First-principles data

PBE0-D3(BJ) run on gaseous SnH2(NMe2)2 finished: Sn-H bond length (central atom to ligand) = 1.718 angstrom, Sn-N bond length (central atom to ligand) = 2.020 angstrom, IAO charge on the central Sn = 1.07 e, net atomic charge of the central tin atom by Bader partitioning = 1.79 e
ωB97X-D3(BJ) run on gaseous SnH3(OiPr), name: trihydrido(isopropoxo)tin finished: centre-to-ligand Sn–H distance = 1.707 angstrom, Sn-O internuclear distance = 1.963 angstrom, min ∠H-Sn-H = 111 deg, largest H–Sn–H bond angle = 113 deg, smallest ∠(H–Sn–O) = 104 deg, maximum bond angle θ(H-Sn-O) = 109 deg